At the hybrid DFT (HSE06) level, trigonal GaAl3P3As in P3m1 shows a length of lattice vector a of 3.898 Å, a c lattice constant of 12.82 Å, a theoretical density of 3.136 g/cm^3, a mean nearest-neighbour distance of 2.384 Å and a minimum interatomic distance of 2.377 Å. According to DFT-PBEsol, Te substituting for Br in monoclinic NaHClBr in Cm (1 out of 9) has a length of lattice vector a of 7.920 Å, a cell length b of 4.208 Å, a c lattice constant of 6.572 Å, an average distance from the dopant site to its nearest neighbor of 1.733 Å and a change in average atomic volume of 0.187 %. At the DFT-PBEsol level, P substituting for As in SrZrAs2O8 in C2/m (1 in 6) shows a length of lattice vector a of 8.461 Å, a cell length b of 5.550 Å, a c lattice constant of 7.547 Å, an average distance from the dopant site to its 4 nearest neighbors of 1.546 Å and a change in average atomic volume of -1.379 %. At the DFT (r2SCAN) level, cubic ferrous molybdate in F-43m shows a length of lattice vector a of 8.479 Å. At the DFT (r2SCAN) level, Zr substituting for Sc (4-fold site) in rhombohedral Sc8CS4 in R-3m (3.12% Zr doping) shows a length of lattice vector a of 7.053 Å, a c lattice constant of 17.22 Å, an average distance from the dopant site to its 4 nearest neighbors of 2.539 Å and a change in average atomic volume of -0.084 %. At the DFT (r2SCAN) level, Se substituting for S in tetragonal BaCuAsS4 in I-4 (6.25% Se doping) shows a length of lattice vector a of 6.904 Å, a c lattice constant of 8.013 Å, an average distance from the dopant site to its 2 nearest neighbors of 2.381 Å and a change in average atomic volume of 0.885 %. At the DFT (r2SCAN) level, monoclinic CdSn5Te6 in C2/m shows a length of lattice vector a of 7.748 Å, a cell length b of 13.41 Å and a c lattice constant of 7.747 Å. At the DFT (r2SCAN) level, Al substituting for Zn in tetragonal Be3ZnO4 in I-42m (1 out of 4) shows a length of lattice vector a of 4.033 Å, a c lattice constant of 7.895 Å, an average distance from the dopant site to its 4 nearest neighbors of 1.791 Å and a change in average atomic volume of 1.299 %. According to DFT-PBEsol, monoclinic MnFe3PtNi3 in Cm (remark: not the ground state) has a length of lattice vector a of 8.746 Å, a cell length b of 5.051 Å, a c lattice constant of 4.406 Å, a theoretical density of 10.74 g/cm^3, a mean nearest-neighbour distance of 2.481 Å and an average bond length from Mn to its 12 closest atoms of 2.535 Å. At the hybrid DFT (HSE06) level, F substituting for O (site 2 of 2) in orthorhombic Mn3B2O6 in Pnnm (1 out of 24) (remark: not the ground state) shows a length of lattice vector a of 4.661 Å, a cell length b of 5.712 Å, a c lattice constant of 8.787 Å, an average distance from the dopant site to its nearest neighbor of 1.411 Å and a change in average atomic volume of 1.400 %. According to r2SCAN+D3(BJ), monoclinic TiSnSe4 in P2/c has a length of lattice vector a of 6.136 Å, a cell length b of 7.494 Å, a c lattice constant of 6.389 Å and a β angle of the conventional unit cell of 90.74 deg. According to DFT (r2SCAN), monoclinic Sn6Ge3Si5 in Cm has a length of lattice vector a of 7.318 Å, a cell length b of 4.225 Å and a c lattice constant of 24.38 Å. At the DFT (r2SCAN) level, clausthalite (lead monoselenide) shows a length of lattice vector a of 6.182 Å. In the lab, it shows a = 6.122 Å (cubic). According to hybrid DFT (HSE06), As substituting for S in orthorhombic Mg5SSe4 in Immm (1 out of 7) has a length of lattice vector a of 3.849 Å, a cell length b of 5.425 Å, a c lattice constant of 19.09 Å, an average distance from the dopant site to its 6 nearest neighbors of 2.742 Å and a change in average atomic volume of 0.568 %. At the DFT (r2SCAN) level, Pd substituting for Sn in A15 niobium-three-tin (1 out of 8) shows a length of lattice vector a of 5.287 Å, an average distance from the dopant site to its 12 nearest neighbors of 2.930 Å and a change in average atomic volume of -0.961 %. At the DFT (r2SCAN) level, Be substituting for Si in chalcopyrite zinc silicon diarsenide in I-42d (1 out of 8) shows a length of lattice vector a of 5.558 Å, a c lattice constant of 10.98 Å, an average distance from the dopant site to its 4 nearest neighbors of 2.264 Å and a change in average atomic volume of -1.179 %. At the DFT (r2SCAN) level, CaCo4P2 in P42/mnm shows a length of lattice vector a of 7.032 Å and a c lattice constant of 3.470 Å. At the hybrid DFT (HSE06) level, SrAgBiSe3 in P21/m shows a length of lattice vector a of 8.646 Å, a cell length b of 4.227 Å, a c lattice constant of 9.291 Å, a theoretical density of 6.441 g/cm^3, a mean nearest-neighbour distance of 2.843 Å and a β angle of the conventional unit cell of 103.1 deg. According to r2SCAN+rVV10, Br substituting for Te (next to 3 Mo) in orthorhombic WMo3S2Te6 in Imm2 (1 out of 12) has a length of lattice vector a of 3.454 Å, a cell length b of 27.94 Å, a c lattice constant of 5.942 Å, an average distance from the dopant site to its 3 nearest neighbors of 2.678 Å and a change in average atomic volume of -0.552 %. According to DFT (r2SCAN), PbTe3 in P4/nmm has a length of lattice vector a of 4.511 Å, a c lattice constant of 13.18 Å, a theoretical density of 7.308 g/cm^3, a mean nearest-neighbour distance of 3.166 Å and a minimum interatomic distance of 3.142 Å. At the DFT (r2SCAN) level, Fe2PdAl2B2 in Cmmm shows a length of lattice vector a of 2.905 Å, a cell length b of 17.61 Å, a c lattice constant of 2.887 Å, a theoretical density of 6.606 g/cm^3, a mean nearest-neighbour distance of 2.135 Å and a minimum interatomic distance of 1.747 Å. At the DFT (r2SCAN) level, monoclinic Sr3Al2P4 in C2/c shows a length of lattice vector a of 13.20 Å, a cell length b of 10.18 Å, a c lattice constant of 6.681 Å and a β angle of the conventional unit cell of 91.21 deg. According to DFT (r2SCAN), tetragonal cadmium indium oxide in I41/amd has a length of lattice vector a of 6.506 Å and a c lattice constant of 9.199 Å. At the hybrid DFT (HSE06) level, Rb2ZrBr6 in Fm-3m shows a length of lattice vector a of 10.91 Å, a theoretical density of 3.792 g/cm^3, a mean nearest-neighbour distance of 2.900 Å and a mean shortest distance from Br to any other atom of 2.625 Å.